BHS [R3m] was studied in the RPA on two polymorphs (on r2SCAN's orbitals), where its energy above the other structure by the RPA equals 29 meV per atom.
Within the RPA on two polymorphs (on r2SCAN's orbitals), Al2Si2O7 [P-1] is found to have an energy above the other structure by the RPA of 99 meV per atom.
Within the RPA on two polymorphs (on r2SCAN's orbitals), PtGa [P213] is found to have an energy above the other structure by the RPA of -27 meV per atom.
Within the RPA on two polymorphs (on r2SCAN's orbitals), PtSi (platinum monosilicide) [I4/mcm] is found to have an energy above the other structure by the RPA of 159 meV per atom.
RuO2 (ruthenia) [Pbcn] was studied in the RPA on two polymorphs (on r2SCAN's orbitals), where its energy above the other structure by the RPA equals 30 meV per atom.